Calculated properties

CsTaCl6 (R-3); r²SCAN; enthalpy of formation -1.8 eV per atom [observed: CsTaCl6 (phase not stated): formation enthalpy = -1410 kJ/mol (single crystal, 298 K)]